Calculated properties

Calculations on BaCu$_{2}$P$_{2}$ [No. 139] with PBEsol yield a frequency of the lowest Γ-point optical mode (negative values denote imaginary frequencies) of 79.56 1/cm. Calculations on Ta2Nb2SeS11 [Pm] with LDA yield a density of states N(E) averaged over approximately E$_{F}$ ± 0.4 eV of 0.199 states/eV per atom.